Calculated properties

A C atom (bonded to 2 H, O and C) of intact adsorbed EtOH on bare Ta(110) slab (coverage 0.81 × 10¹⁴ cm⁻²) was studied in r2SCAN on r2SCAN+rVV10 geometries (remark: at best metastable, as a reacted form is lower), where its ground-state Bader charge of C equals 0.44 e, its C Bader charge (core-hole state, incl. hole charge) equals -0.73 e and its Bader electron gain ΔN of the adsorbate in response to core ionization (overestimates the transferred charge) equals 0.58. N_i in CoSi in P213 (at 1 bar N2, assuming no compound formation) was studied in RPBE on rescaled r2SCAN geometries (remark: not checked against measurements), where its log10 of the nitrogen solubility (atoms per host atom) at 100 °C equals -46.6, its log10 of the nitrogen solubility (atoms per host atom) at 400 °C equals -27.9 and its log10 of the nitrogen solubility (atoms per host atom) at 800 °C equals -19.1. Within PBEsol on HSE06 geometries, Ru_Ga in α-GaN (charge +2, spin 1/2, about Cs symmetry, nucleus: Ga with 4 N at 1.92 to 2.07 Å, 3.19 Å from the atom with the most spin) (remark: the isotropic part lacks core polarization) is found to have an isotropic hyperfine parameter a(⁶⁹Ga) of 50.3 MHz and a ⁶⁹Ga anisotropic hyperfine parameter b (A∥ = a + 2b) of 7.90 MHz. Within r2SCAN on r2SCAN+rVV10 geometries, a free-standing (0001) film of 7 cation layers cut from α (corundum, R-3c) Al2O3 (indexed on a 4.8 × 4.8 × 13.0 Å cell, 2×2 cell, bare, doped with 1 Sc for Al per 78 Å² cell, dopants in the outermost cation layer) (remark: the same calculation in r2SCAN+rVV10 missed its lab check) is found to have an E_seg relative to the middle of the film (negative means favorable) of -0.632 eV per Sc. Within rev-vdW-DF2, the reaction MoH2(cyclo[CCHCHCHCH])(Cp)* → MoH2(Cp)* + cyclo[CCHCHCHCH]* on Mo/Si-terminated tetragonal MoSi2(110) (remark: this method missed its lab check; an adsorbate's ring lies on the surface, and has nearly left its metal) is found to have an activation energy from the adsorbed reactant of 1.71 eV. Ge diffusing by the vacancy mechanism in Ta2N in P-31m (substitutional on the Ta site, paired with a Ta vacancy, chemical potentials limited by the elemental phases or spontaneous vacancy formation, competing compounds neglected) was studied in DFT-r2SCAN (remark: this method missed its lab check; diffusion in real samples may be far faster), where its Ta-rich activation energy for diffusion via equilibrium vacancies equals 5.27 eV and its N-rich activation energy for diffusion via equilibrium vacancies equals 3.73 eV. Os_Ga in zinc-blende GaP (N↑ − N↓ equivalent to 0 μB at q = +1 and 1 μB at q = 0) was studied in DFT-r2SCAN (remark: such values missed their lab check), where its Franck–Condon energy E_FC in final charge state +1, from the ground-state geometry of initial charge state 0 equals 0.17 eV, its Huang–Rhys factor in charge state +1, starting from the geometry of charge state 0 equals 8.8, its accepting-mode phonon energy ħΩ for charge state +1, along the +1/0 configuration coordinate equals 18 meV, its Franck–Condon energy E_FC in final charge state 0, from the ground-state geometry of initial charge state +1 equals 0.17 eV, its Huang–Rhys factor in charge state 0, starting from the geometry of charge state +1 equals 8.7 and its accepting-mode phonon energy ħΩ for charge state 0, along the +1/0 configuration coordinate equals 18 meV. Within r2SCAN+rVV10, the ligand transfer F* + AlCl(CH3)2 → Cl* + AlF(CH3)2, which hands Cl to a top Cd atom (originally bonded to 7 F) on (111) surface of CdF2 (1.50 nm² surface cell) is found to have a zero-point energy change upon adsorption prior to reaction of 0.05 eV and a reaction ZPE change, ΔZPE_rxn (separated products minus separated reactants) of 0.01 eV.